First-principles data

When the point defect Sc_Np in a sheet of NpSeO5 (1/4 substitution) is calculated with SOGGA, the conduction band minimum below the vacuum level is 6.6 eV.
When the (100) surface plane of In4Co2Sc5 [Pbam, orthorhombic] (slab thickness = 11.2 Å) is calculated with SevenNet-l3i5 (machine-learned potential), the surface energy γ is 0.9 J/m^2.